Computed values

Crystal  Symmetry  Theory  E_form [eV atom⁻¹]
RaMnAm2S5  I4/mcm  DFT-r2SCAN  -1.88
K3MnO4 (potassium manganate(V))  P213  r2SCAN+U  -1.80
C20H20F6PS12  P1  r2SCAN+rVV10  -0.30
CaCoCuGe2  I-4m2  DFT-r2SCAN  -0.38
Fe3NiIr4  I4/mmm  DFT-r2SCAN  -0.13
FeZn  P4/mmm  DFT-r2SCAN  -0.01
Tb4Bi3  I-43d  r2SCAN+rVV10  -0.97
CsIrZnH6  P312  DFT-r2SCAN  -0.28
ordered Cs0.5Na0.5MgP  P4mm  r2SCAN+rVV10  -0.74
ordered Ba0.5Sr0.5SO3  C2/c  DFT-r2SCAN  -2.32
ZnNiMnF6  P-31c  r2SCAN+U  -2.61
BaAu6Al2Sn2  P-1  DFT-r2SCAN  -0.40
CrNi6Pt2  C2/m  DFT-r2SCAN  -0.08
La3AuSi3  Imm2  DFT-r2SCAN  -0.84
PdAuSb4  P21/c  DFT-r2SCAN  -0.21
Y2ZnB2  Cmmm  DFT-r2SCAN  -0.47
YFe2SiC  Cmcm  DFT-r2SCAN  -0.45
C14H16CdN2O6  P21/c  r2SCAN+rVV10  -0.41
Rb3MgHg2F9  P-3m1  DFT-r2SCAN  -2.63
ZnAl2Te4  P-42m  r2SCAN+rVV10  -0.55
Cs2MnSnBr6  Fm-3m  r2SCAN+U+rVV10  -1.48
K2PmSmTe4  P2/m  r2SCAN+rVV10  -1.67
C14H8N2  C2/c  r2SCAN+rVV10  0.11
C19H14O4  P-1  r2SCAN+rVV10  -0.14
Pb3GeSe4  R3m  r2SCAN+rVV10  -0.54
BaCaPd  P21/m  DFT-r2SCAN  -0.43
BaCu4VO(PO4)4  P4212  r2SCAN+U  -2.19
Y6MgSe8  Fm-3m  r2SCAN+rVV10  -2.04
LaY2Cu2  P4/mbm  DFT-r2SCAN  -0.10
empressite (AgTe)  -  r2SCAN+rVV10  -0.05
Li3PaSn2S6  C2/m  DFT-r2SCAN  -1.24
Ca2MnPuO6  R-3  r2SCAN+U  -2.96